amorphous HfO2 surface at a coverage of 6.7 OH per nm², surface O atom (bonded to 3 Hf, and to Al of the adsorbate; 2.5 Å below the adsorbate-free surface's top heavy atom) beside intact adsorbed AlHMe2, surface concentration Γ = 0.84 nm⁻² / PBEsol ΔSCF on r2SCAN+rVV10 geometries (remark: its lab check passed, but had no case like this; one small patch, and a learned potential made the glass) / O 1s binding energy (referenced to the vacuum level of the adsorbate-free surface, calibrated to one measured line) 535.19 eV / O 1s binding energy shift relative to the substrate peak 0.68 eV